First-principles data

We ran r²SCAN on Li5AgCu4 [Cmmm] (remark: doubtful: the cell and its end members may not have kept one structure) and found that its mixing energy relative to Ag3Cu2 and Li3Cu2 in the I4/mmm structure is -55.87 meV atom⁻¹.
When tetragonal Li2AgCu2 [I4/mmm, #139] is calculated with PET-MAD-S 1.6 (machine-learned potential) (remark: doubtful: the cell and its end members may not have kept one structure), the mixing energy relative to Ag3Cu2 and Li3Cu2 in the I4/mmm structure is -72.84 meV atom⁻¹.